DFT results

K₄CdBr₆ (R3̄c, no. 167)
functional: r2SCAN and r2SCAN+rVV10
highest LO frequency of the IR-active modes: 183 cm^-1